[PBEsol] CaRuO₄ (I4₁/a, tetragonal): net magnetic moment = 0.00 μB per atom